First-principles data

L12 ZrIr$_{3}$ (Pm$\bar{3}$m), -0.5% (001) biaxial strain by LDA => DOS near E$_{F}$ (about ±0.2 eV) 0.712 states/eV per atom, mean magnitude of the group velocity on the Fermi surface 5.041 10⁵ m/s
tetragonal LaRhGe$_{3}$ (I4mm), -1.2% (110) biaxial strain by AM05 => DOS near E$_{F}$ (about ±0.2 eV) 0.346 states/eV per atom